Relaxed structures from a DFT study of a Ga vacancy near the interface of SiO2 on the polar faces of Al0.25Ga0.75N

They can include metastable forms and reference structures, such as a clean host or a free molecule. Learned potentials proposed many of the starting structures, and made any amorphous part.

A periodic cell (Al40Ga117H12N150O146Si66, charge +1, net moment 2 μB), relaxed in HSE06:
531
Lattice="11.0371 11.4701 0 -11.9201 11.4701 0 0.8757 -0.6175 24.9292" pbc="T T T"
N -2.962 7.17 0.459
N -9.149 8.823 0.468
N 2.314 8.832 0.454
N -3.423 18.635 0.529
N -6.835 11.051 0.604
N 4.634 11.06 0.606
N -2.057 4.145 0.682
N 3.311 5.703 0.727
N 0.183 6.434 0.715
N -6.039 7.918 0.702
N 5.427 7.927 0.705
N -2.5 15.62 0.709
N 2.87 17.176 0.737
N -0.264 17.907 0.727
N -5.666 16.348 0.766
N 5.813 16.353 0.752
N -1.089 1.121 0.939
N 1.052 3.377 0.852
N -0.706 9.558 0.854
N -3.676 10.31 0.856
N 7.793 10.321 0.884
N -10.013 11.872 0.872
N 1.455 11.882 0.886
N -4.676 13.363 0.894
N 6.797 13.365 0.88
N 0.606 14.856 0.875
N -1.148 21.016 0.862
N -1.535 12.598 0.954
N -7.767 14.144 0.96
N 3.706 14.156 0.967
Ga -3.43 5.399 1.235
Ga -1.165 7.704 1.227
Ga -7.365 9.287 1.234
Ga 4.105 9.295 1.228
Ga -0.305 4.684 1.338
Ga 1.942 7.023 1.272
Ga -4.239 8.496 1.303
Ga 7.227 8.506 1.33
Al -10.405 10.049 1.284
Al 1.07 10.058 1.287
Ga -8.157 12.3 1.328
Ga 3.318 12.311 1.333
Ga -3.878 16.863 1.279
Ga 1.496 18.492 1.289
Ga -1.613 19.168 1.26
Ga -2.449 2.381 1.409
Ga 2.806 3.956 1.424
Al 5.034 6.162 1.385
Al -1.974 10.847 1.448
Al 9.506 10.842 1.449
Ga -5.109 11.542 1.368
Ga 6.361 11.549 1.372
Ga -2.891 13.858 1.435
Ga 2.361 15.433 1.444
Ga -0.749 16.163 1.364
Al 4.594 17.63 1.388
Al 0.613 1.637 1.46
Al 0.165 13.118 1.481
Ga -5.997 14.626 1.516
Ga 5.483 14.631 1.508
N -3.423 5.435 3.229
N -1.182 7.709 3.21
N -7.351 9.208 3.233
N 4.128 9.215 3.229
N 1.123 9.971 3.208
N -1.627 19.17 3.237
N 0.682 21.432 3.207
N 0.648 1.622 3.323
N -0.29 4.674 3.281
N 5.027 6.204 3.285
N 1.995 7 3.256
N -4.297 8.468 3.255
N 7.18 8.466 3.277
N -2.011 10.784 3.321
N 9.468 10.774 3.322
N -5.126 11.542 3.321
N 6.351 11.543 3.318
N -8.175 12.302 3.295
N 3.305 12.314 3.302
N 0.202 13.104 3.344
N -0.733 16.148 3.31
N -3.864 16.901 3.265
N 4.582 17.673 3.29
N 1.547 18.465 3.276
N 2.826 3.982 3.357
N -2.927 13.862 3.38
N 8.552 13.858 3.351
N -5.994 14.659 3.43
N 5.485 14.66 3.419
N 2.383 15.454 3.378
Ga 1.049 3.416 3.937
Ga -2.068 4.193 3.914
Al 3.283 5.732 3.905
Ga 0.188 6.464 3.862
Ga -2.942 7.202 3.879
Al -6.035 7.973 3.87
Al 5.443 7.973 3.873
Al 2.407 8.744 3.881
Ga -0.674 9.488 3.862
Ga -3.793 10.256 3.912
Ga 7.683 10.257 3.923
Ga -6.89 10.998 3.927
Ga 4.593 11.006 3.926
Ga -9.952 11.773 3.882
Ga 1.529 11.786 3.881
Ga -1.576 12.58 3.947
Ga 9.904 12.574 3.926
Ga -7.787 14.105 3.942
Al -5.58 16.433 3.93
Al 5.901 16.43 3.914
Al 2.836 17.204 3.924
Ga -0.258 17.935 3.905
Ga -3.387 18.673 3.916
Al 1.963 20.21 3.896
Ga -1.114 20.95 3.875
Ga -4.693 13.328 3.984
Ga 6.788 13.328 3.97
Ga 3.698 14.114 3.957
Ga 0.606 14.897 3.967
Ga -2.507 15.667 3.953
N 3.258 5.733 5.807
N 0.214 6.428 5.837
N -2.927 7.22 5.833
N -6.036 8.005 5.788
N 5.441 8.005 5.784
N 2.432 8.719 5.808
N -0.678 9.498 5.819
N -9.964 11.776 5.827
N 1.522 11.796 5.827
N -5.568 16.429 5.825
N 5.909 16.42 5.809
N 2.808 17.205 5.829
N 1.988 20.182 5.824
N -1.12 20.949 5.825
N 1.012 3.417 5.866
N -2.018 4.191 5.861
N -3.819 10.285 5.873
N 7.649 10.281 5.88
N -6.864 10.977 5.891
N 4.621 10.989 5.89
N -1.576 12.564 5.891
N 9.898 12.554 5.86
N -4.713 13.288 5.929
N 6.771 13.286 5.904
N -7.801 14.092 5.876
N 3.691 14.105 5.899
N 0.573 14.898 5.901
N -2.453 15.661 5.905
N -0.232 17.893 5.885
N -3.372 18.685 5.872
Ga 2.793 3.937 6.441
Al -0.274 4.669 6.431
Al 1.957 6.96 6.407
Ga -1.146 7.715 6.43
Al 4.172 9.233 6.446
Ga 1.093 10.015 6.439
Ga 9.459 10.752 6.45
Ga 8.564 13.84 6.444
Al 1.508 18.435 6.448
Ga 0.636 1.593 6.463
Ga -3.376 5.439 6.5
Ga 5.033 6.229 6.5
Ga -4.266 8.482 6.47
Ga 7.202 8.48 6.503
Al -7.318 9.226 6.471
Ga -2.02 10.764 6.46
Al -5.138 11.515 6.463
Al 6.352 11.532 6.48
Ga -8.207 12.283 6.484
Ga 3.284 12.292 6.479
Ga 0.209 13.077 6.481
Ga -2.916 13.85 6.472
Ga -6.032 14.649 6.464
Ga 5.479 14.635 6.481
Ga 2.356 15.41 6.476
Al -0.715 16.141 6.499
Ga -3.817 16.905 6.547
Ga 4.591 17.686 6.486
Ga -1.593 19.186 6.488
Ga 0.639 21.468 6.47
N -0.278 4.638 8.313
N 1.964 6.939 8.312
N 0.664 1.544 8.402
N 2.813 3.901 8.374
N -1.165 7.737 8.376
N -4.28 8.456 8.442
N -7.267 9.182 8.396
N 4.216 9.206 8.36
N 1.116 10.075 8.404
N 9.469 10.73 8.385
N -2.006 10.753 8.429
N -5.125 11.513 8.357
N 6.352 11.545 8.376
N -8.235 12.326 8.431
N 3.261 12.331 8.435
N 0.248 13.025 8.427
N -2.937 13.818 8.409
N 8.558 13.824 8.363
N -6.081 14.687 8.414
N 5.45 14.668 8.435
N 2.384 15.367 8.417
N -0.719 16.091 8.398
N 1.513 18.412 8.358
N -1.618 19.196 8.437
N 0.651 21.513 8.433
N -3.42 5.419 8.456
N 5.085 6.221 8.495
N 7.168 8.443 8.469
N -3.858 16.862 8.51
N 4.648 17.669 8.478
Ga 0.157 6.425 8.895
Ga 2.424 8.735 8.9
Ga -4.756 13.34 8.873
Al -7.823 14.118 8.934
Al 3.702 14.122 8.934
Ga 1.044 3.355 9.012
Ga -2.041 4.132 8.987
Ga 3.304 5.651 9.018
Ga -0.632 9.486 9.014
Ga 7.691 10.246 8.996
Ga -3.805 10.253 8.974
Ga 4.596 11.016 9.012
Ga 9.888 12.537 8.963
Ga -1.563 12.58 8.968
Ga 6.792 13.348 9.004
Ga 2.856 17.137 9.041
Ga -0.291 17.9 8.981
Ga 1.96 20.205 8.98
Ga -2.914 7.202 9.082
Al -5.979 7.946 9.072
Al 5.457 7.979 9.146
Ga -6.879 11.031 9.07
Al -9.962 11.791 9.052
Al 1.554 11.814 9.054
Ga 0.621 14.821 9.093
Ga -2.489 15.583 9.09
Al -5.589 16.39 9.142
Al 5.905 16.385 9.118
Ga -3.382 18.668 9.132
Ga -1.116 20.97 9.101
N 0.197 6.45 10.814
N 2.412 8.652 10.836
N -5.058 13.404 10.772
N -7.944 14.156 10.777
N 3.676 14.165 10.769
N -2.034 4.074 10.898
O -3.537 10.078 10.869
N 7.722 10.25 10.915
N -1.473 12.554 10.889
N 9.853 12.555 10.867
N -0.24 17.92 10.909
N 0.968 3.288 10.955
N 3.227 5.686 11.006
N -2.87 7.186 11.029
N -0.548 9.511 11.013
N -7.04 10.951 10.969
N 4.575 10.993 11
N -9.991 11.817 10.972
N 1.623 11.811 11.016
N 6.828 13.354 10.954
N -2.445 15.492 11.021
N 2.803 17.168 11.027
N 1.978 20.121 10.971
Al 1.913 6.922 11.132
N -5.973 8.005 11.054
N 5.379 8.057 11.141
N 0.585 14.707 11.069
N -5.612 16.391 11.112
N 5.897 16.367 11.091
N -3.37 18.65 11.076
N -1.082 21 11.08
Al -7.338 9.247 11.312
Ga -1.89 10.787 11.299
Al 1.475 18.395 11.266
Ga -8.154 12.361 11.369
Al 0.544 1.516 11.534
Ga -0.277 4.65 11.473
Ga 9.461 10.795 11.525
Ga 6.393 11.546 11.497
Ga 3.424 12.439 11.498
Al 8.59 13.812 11.528
Ga -3.293 5.358 11.625
Al 3.992 9.306 11.628
Ga 1.253 10.006 11.588
N -4.216 12.911 11.56
Ga 5.407 14.517 11.559
Ga -6.297 14.637 11.61
Ga -0.668 16.122 11.579
Ga 2.691 3.865 11.653
Ga -1.069 7.69 11.683
Ga -4.162 8.464 11.682
Ga 7.253 8.51 11.699
Ga -10.318 10.035 11.717
Al 0.212 12.892 11.668
Ga 2.36 15.328 11.659
Ga -3.75 16.818 11.713
Ga 4.978 6.22 11.802
Al -2.595 13.777 11.788
Ga 4.57 17.652 11.781
Ga -1.57 19.182 11.762
O 4.61 13.453 13.034
O 2.719 9.709 13.088
O -6.76 13.594 13.07
O 0.225 1.021 13.172
H 2.751 3.804 13.181
O -0.1 5.184 13.199
H -0.832 7.886 13.19
O -0.18 12.005 13.203
O 8.854 13.643 13.23
H 2.444 15.254 13.183
O 6.509 11.416 13.272
O -0.541 16.602 13.317
H -1.409 19.273 13.285
O -2.793 5.215 13.358
O -9.688 9.841 13.43
O -2.325 13.408 13.438
O -3.231 16.649 13.436
O -3.783 8.807 13.456
O 7.542 8.939 13.461
O 4.983 6.072 13.635
O 4.544 17.686 13.615
O 9.09 11.076 13.732
Si 9.847 12.596 13.934
Si 7.515 10.438 14.031
Si -1.389 5.271 14.129
Si -1.461 12.294 14.189
Si -1.843 16.684 14.249
O -2.366 10.877 14.392
O 2.715 19.289 14.473
Si 4.744 13.8 14.629
O 3.324 7.736 14.696
Si 3.053 9.31 14.675
Si -8.815 9.36 14.676
Si -3.523 9.759 14.688
O -7.435 10.247 14.701
Si -6.678 13.829 14.661
O 5.872 14.998 14.688
O 4.401 10.14 14.896
O -5.533 14.975 14.867
Si 3.61 17.993 14.894
Si 4.161 6.372 14.987
O -1.449 6.676 15.021
O 3.009 5.247 15.239
O -8.153 14.202 15.211
O 3.296 14.264 15.178
O 2.548 16.794 15.173
O -1.838 18.007 15.224
O -1.249 4.145 15.258
O -1.753 15.427 15.259
O -4.866 10.287 15.366
O -6.22 12.485 15.43
O -0.879 1.542 15.465
O 6.931 10.529 15.551
O 5.205 12.572 15.559
O -1.012 12.877 15.624
O 1.177 3.252 15.707
O -3.847 5.798 15.73
Si -6.345 10.908 15.696
O 0.741 14.813 15.688
Si 2.709 3.773 15.842
O 1.924 9.603 15.797
Si 5.395 10.993 15.842
Si 2.262 15.334 15.813
Si 6.594 15.718 15.948
Si -0.396 3.008 15.996
Si -2.652 6.857 16.032
O -2.853 8.682 16.018
O -4.177 17.132 15.965
O -9.563 9.47 16.09
Si -0.788 14.441 16.061
Si -4.789 15.617 16.149
O -6.572 6.784 16.299
Si -2.972 18.203 16.341
O 5.05 6.572 16.365
O 8.645 8.335 16.558
O -0.493 9.762 16.583
O 7.651 14.693 16.6
O -1.024 21.2 16.735
O -3.751 14.552 16.77
O 5.419 15.944 17.036
Si 1.027 9.454 17.141
Si -1.955 9.63 17.224
O -6.797 10.596 17.212
O 4.905 10.64 17.334
O -5.962 15.773 17.258
Si 0.459 20.876 17.328
O 2.98 3.842 17.41
Si 9.434 9.49 17.401
O 2.506 15.423 17.383
O -0.905 3.112 17.544
O -2.89 10.921 17.458
O -2.242 6.672 17.564
O 8.582 10.86 17.637
O -1.27 14.562 17.621
Si 5.021 17.409 17.6
Si 5.581 5.803 17.727
O -2.468 17.737 17.806
O 1.062 7.991 17.873
Si -2.484 3.122 17.955
O 0.502 19.409 18.046
Si -2.831 14.517 18.106
O 1.465 10.588 18.22
O -4.685 6.492 18.392
O -10.12 10.547 18.398
O 6.898 6.343 18.552
O -1.716 9.029 18.69
O 3.885 17.217 18.717
O -2.902 4.438 18.823
Si 3.112 4.653 18.774
O 4.363 5.686 18.772
Si -3.159 6.035 18.768
Si -6.654 11.043 18.77
Si -3.528 11.602 18.844
O 8.241 13.243 18.771
Si 2.651 16.161 18.786
O 9.803 9.046 18.918
Si 4.913 11.067 18.893
O -5.098 11.415 18.919
Si 7.99 11.654 18.944
O -3.093 13.135 18.883
O 1.797 5.584 18.964
O -7.501 12.401 19.047
Si -3.509 17.318 18.974
O 4.036 12.423 19.08
O -3.322 15.706 19.099
O 1.341 17.047 19.119
Si 1.355 7.112 19.241
O 6.436 11.424 19.206
Si 0.886 18.578 19.395
O -7.066 9.779 19.721
Si 1.218 11.141 19.742
O 3.36 3.467 19.83
O 4.377 9.801 19.772
O 2.961 14.941 19.787
Si -10.251 11.136 19.908
O 2.568 7.856 19.989
O -0.351 10.93 20.049
O 1.658 12.678 19.967
O 2.085 1.22 20.054
Si -1.6 9.918 20.072
O -2.915 10.828 20.126
Si -8.345 13.356 20.079
Si 3.143 13.364 20.068
O 2.132 19.354 20.06
O -2.644 6.656 20.152
O 0.029 6.961 20.18
Si 9.893 9.957 20.262
O 8.694 11.027 20.264
O -3.055 18.019 20.344
O 11.203 10.881 20.396
O -0.385 18.456 20.4
Si 3.22 9.147 20.708
Si -8.19 9.161 20.738
O 2.055 10.271 20.81
O -9.274 10.344 20.916
Si -1.355 7.197 20.975
Si -1.803 18.68 21.126
O -1.494 8.798 21.203
O -2.043 20.266 21.371
O -7.509 13.368 21.455
O 3.905 13.371 21.487
O -6.087 11.218 22.094
O 5.35 11.224 22.107
O -7.783 8.68 22.244
O 3.617 8.677 22.214
O -1.446 6.49 22.45
Si -6.646 12.631 22.583
Si 4.803 12.64 22.595
O -1.838 17.983 22.613
O 5.377 4.207 23.234
O -5.305 8.638 23.195
O 6.116 8.639 23.182
O 4.939 15.696 23.228
O -0.02 4.338 23.28
O 1.573 7.312 23.256
O -0.438 15.776 23.304
O 1.184 18.764 23.251
O -1.223 1.925 23.374
O -2.687 4.095 23.388
O 2.776 4.689 23.352
O 7.388 6.247 23.426
O -4.074 6.264 23.396
O -5.468 13.417 23.378
O -1.695 13.401 23.398
O 5.993 13.422 23.371
O -3.122 15.589 23.417
O 2.336 16.153 23.369
O 1.565 0.844 23.514
Ga -5.436 10.379 23.544
Ga 6.025 10.38 23.542
O 1.117 12.346 23.53
O 4.671 6.617 23.558
Si -2.517 6.753 23.646
O -2.71 8.341 23.555
O 8.68 8.319 23.649
Si 2.718 8.379 23.555
O -1.12 10.355 23.641
O -3.691 10.91 23.592
O 7.771 10.9 23.6
O 4.235 18.094 23.568
Si 2.321 19.833 23.561
Ga 1.225 5.569 23.692
O -9.426 9.837 23.704
O 2.034 9.865 23.698
O 10.339 10.328 23.668
O -7.777 12.125 23.709
O 3.688 12.143 23.738
Ga -4.886 15.191 23.74
Ga 6.589 15.186 23.732
Ga 0.781 17.039 23.701
Si -2.982 18.206 23.731
Si -1.25 3.466 23.795
Si -1.693 14.943 23.821
Ga -0.181 0.575 23.888
Si 4.223 5.074 23.856
Si -5.32 7.234 23.859
Si 6.146 7.239 23.859
Ga -0.627 12.07 23.906
Si 3.781 16.548 23.866
Si 8.865 9.848 24.047
Si -2.59 9.858 24.018
Si -9.172 11.397 24.04
Si 2.291 11.419 24.059
H 1.958 2.734 24.758
H 0.115 9.046 24.765
H -3.832 12.717 24.799
H 7.632 12.71 24.786
H 1.509 14.219 24.781
H -0.327 20.491 24.772
H -6.789 13.557 24.877
H 4.671 13.57 24.884
